crystal & functional & remark & 0 K thermochemical limit for the reaction [eV] \\
\hline
gas-phase ion-pair formation e⁻ + ZnEt(OMe) → Zn(OMe)⁻ + C2H5⁺ + e⁻ & ωB97M-V//ωB97X-D3(BJ) & not checked against measurements & 9.26 \\